DFT results

Task: estimate the HSE06 hybrid DFT result for BaPbSr2Ti4O12 (P4/mmm) (remark: doubtful: it includes the strain energy of another functional's geometry).
Answer: energy of mixing from BaSrTi2O6 and PbSrTi2O6 in the P4/mmm structure 0.733 meV/atom